DFT results

crystal, system, theory, remark, result
amorphous Ga-Zn oxide (Ga:Zn = 1:2), "O atom (bonded to 2 Ga and 2 Zn at 1.87 to 2.13 Å), defect-free, quenched sample 4", r2SCAN with semicore states, such values missed their lab check; a learned potential made the glass, ¹⁷O quadrupolar coupling constant C_Q -1.42 MHz
amorphous Ga2O3, "O atom (bonded to 3 Ga; 3.01 Å from the defect) (the higher in coupling of 2 such) at an O vacancy holding one H (charge -1; as H on metal; the missing O was bonded to 3 Ga; nearest metals Ga at 1.7 Å, Ga at 1.7 Å, Ga at 2.0 Å, Ga at 3.3 Å and Ga at 3.3 Å)", LAK on r2SCAN geometries, such values missed their lab check; a learned potential made the glass; metals trap two of the electrons, ¹⁷O quadrupolar coupling constant C_Q 5.96 MHz
amorphous phase of In-Ga-Zn-O with 2:1:1 cation stoichiometry, "O atom (bonded to 1 In, 2 Ga and 1 Zn; 3.85 Å from the defect) at interstitial H (charge -1; as H on metal; nearest metals In at 1.8 Å, Ga at 1.9 Å, Ga at 2.7 Å, Ga at 3.2 Å and In at 3.2 Å)", LAK on r2SCAN geometries, such values missed their lab check; a learned potential made the glass; the structure isn't a minimum in HSE06; usually not the lowest form at this charge; includes a lasting rearrangement of the glass, ¹⁷O quadrupolar coupling constant C_Q 3.28 MHz
"indium zinc oxide (amorphous, 1 In per 5 Zn)", "O atom (bonded to 1 In and 3 Zn at 2.00 to 2.24 Å), quenched, defect-free, sample ID 5", LAK on r2SCAN geometries, such values missed their lab check; a learned potential made the glass, ¹⁷O quadrupolar coupling constant C_Q -3.74 MHz
amorphous phase of In-Ga-Zn-O with 1:1:2 cation stoichiometry, "O atom (of a hydroxyl; neighbours Zn at 1.98 Å (which has 4 O), In at 2.27 Å (5 O), In at 2.31 Å (5 O); H at 0.988 Å; 0.99 Å from the defect) at two interstitial H from a split H2 (charge 0; as one H on metal and a hydroxyl; the metals nearest to either H are Zn at 1.6 Å, Zn at 2.5 Å, In at 2.6 Å, In at 2.6 Å and In at 2.8 Å)", HSE06 on r2SCAN geometries, such values missed their lab check; a learned potential made the glass, ¹⁷O quadrupolar coupling constant C_Q -4.66 MHz; quadrupolar asymmetry 0.30
amorphous Ga-Zn oxide (Ga:Zn = 1:1), "O atom (bonded to 1 Ga and 3 Zn; 3.71 Å from the defect) at an O vacancy holding two H (charge 0; as two H on metals; the missing O was bonded to 2 Ga and 1 Zn; nearest metals Ga at 1.7 Å, Ga at 2.0 Å, Zn at 2.4 Å, Zn at 3.0 Å and Zn at 3.3 Å)", LAK on r2SCAN geometries, such values missed their lab check; a learned potential made the glass, ¹⁷O quadrupolar coupling constant C_Q -2.94 MHz
"indium gallium oxide (amorphous, 1 In per 5 Ga)", "O atom (bonded to 1 In and 2 Ga; 3.06 Å from the defect) at an O vacancy (charge 0; the missing O was bonded to 3 Ga; nearest metals Ga at 1.4 Å, Ga at 1.8 Å, Ga at 2.2 Å, Ga at 3.4 Å and Ga at 3.4 Å)", LAK on r2SCAN geometries, such values missed their lab check; a learned potential made the glass, ¹⁷O quadrupolar coupling constant C_Q 4.86 MHz
amorphous phase of In-Ga-Zn-O with 5:1:3 cation stoichiometry, "O atom (bonded to 4 In; 3.57 Å from the defect) at an O vacancy holding one H (charge -1; as H on metal; the missing O was bonded to 3 In and 1 Zn; nearest metals In at 2.0 Å, In at 2.0 Å, Zn at 2.3 Å, In at 2.5 Å and In at 3.7 Å)", HSE06 on r2SCAN geometries, "such values missed their lab check; a learned potential made the glass; it may ionize in a larger cell; metals trap two of the electrons, and in HSE06 such forms are almost never as stable as charge +1", ¹⁷O quadrupolar coupling constant C_Q 3.38 MHz
amorphous phase of In-Ga-Zn-O with 3:2:1 cation stoichiometry, "O atom (bonded to 3 Ga; 3.71 Å from the defect) at interstitial H (charge -1; as a hydroxyl; nearest metals Ga at 2.6 Å, Ga at 2.6 Å, In at 2.6 Å, Ga at 2.6 Å and In at 2.7 Å)", LAK on r2SCAN geometries, "such values missed their lab check; a learned potential made the glass; it may ionize in a larger cell; metals trap two of the electrons, and in HSE06 such forms are almost never as stable as charge +1", ¹⁷O quadrupolar coupling constant C_Q 5.96 MHz
amorphous phase of In-Ga-Zn-O with 2:1:3 cation stoichiometry, "O atom (of a hydroxyl; neighbours Zn at 1.94 Å (which has 4 O), Zn at 2.08 Å (4 O), Zn at 2.26 Å (5 O); H at 0.996 Å; 1.0 Å from the defect) at interstitial H (charge -1; as a hydroxyl; nearest metals Zn at 2.3 Å, Zn at 2.3 Å, Zn at 2.5 Å, Zn at 2.6 Å and Zn at 2.8 Å)", HSE06 on r2SCAN geometries, "such values missed their lab check; a learned potential made the glass; metals trap two of the electrons, and in HSE06 such forms are almost never as stable as charge +1; includes a lasting rearrangement of the glass; the sign means little, as η is near 1", ¹⁷O quadrupolar coupling constant C_Q 4.00 MHz; quadrupolar asymmetry 0.97
amorphous phase of In-Ga-Zn-O with 3:1:1 cation stoichiometry, "O atom (bonded to 2 In and 1 Zn; 2.84 Å from the defect) at interstitial H (charge -1; as a hydroxyl; nearest metals Zn at 2.5 Å, Ga at 2.7 Å, In at 2.7 Å, Zn at 2.7 Å and In at 2.9 Å)", r2SCAN, "such values missed their lab check; a learned potential made the glass; it may ionize in a larger cell; metals trap two of the electrons, and in HSE06 such forms are almost never as stable as charge +1", ¹⁷O quadrupolar coupling constant C_Q 4.52 MHz; quadrupolar asymmetry 0.51
"indium gallium oxide (amorphous, 1 In per 1 Ga)", "O atom (bonded to 2 In and 2 Ga; 2.78 Å from the defect) at interstitial H (charge -1; as H on metal; nearest metals Ga at 1.7 Å, In at 1.9 Å, Ga at 2.9 Å, Ga at 3.0 Å and In at 3.5 Å)", LAK on r2SCAN geometries, such values missed their lab check; a learned potential made the glass; usually not the lowest form at this charge, ¹⁷O quadrupolar coupling constant C_Q -2.49 MHz
"gallium zinc oxide (amorphous, 5 Ga per 1 Zn)", "O atom (bonded to 3 Ga; 3.89 Å from the defect) at interstitial H (charge +1; as a hydroxyl; nearest metals Ga at 2.3 Å, Ga at 2.4 Å, Ga at 2.7 Å, Ga at 2.9 Å and Ga at 3.1 Å)", HSE06 on r2SCAN geometries, such values missed their lab check; a learned potential made the glass, ¹⁷O quadrupolar coupling constant C_Q 6.36 MHz
amorphous phase of In-Ga-Zn-O with 2:1:2 cation stoichiometry, "O atom (bonded to 2 In, 1 Ga and 1 Zn; 3.11 Å from the defect) at an O vacancy holding one H (charge +1; as H on metal; the missing O was bonded to 2 In and 1 Zn; nearest metals In at 2.0 Å, Zn at 2.1 Å, In at 2.1 Å, Zn at 2.9 Å and Ga at 3.6 Å)", r2SCAN, such values missed their lab check; a learned potential made the glass, ¹⁷O quadrupolar coupling constant C_Q 3.87 MHz; quadrupolar asymmetry 0.70
"indium gallium oxide (amorphous, 3 In per 1 Ga)", "O atom (bonded to 4 In; 3.80 Å from the defect) at an O vacancy (charge 0; the missing O was bonded to 4 In; nearest metals In at 1.7 Å, In at 2.2 Å, In at 2.4 Å, In at 2.8 Å and In at 3.3 Å)", LAK on r2SCAN geometries, such values missed their lab check; a learned potential made the glass; it may ionize in a larger cell, ¹⁷O quadrupolar coupling constant C_Q -2.53 MHz
"indium gallium oxide (amorphous, 1 In per 2 Ga)", "O atom (bonded to 1 In and 2 Ga at 1.85 to 2.10 Å) (the higher in coupling of 2 such), quenched, defect-free, sample ID 8", r2SCAN with semicore states, such values missed their lab check; a learned potential made the glass, ¹⁷O quadrupolar coupling constant C_Q 5.20 MHz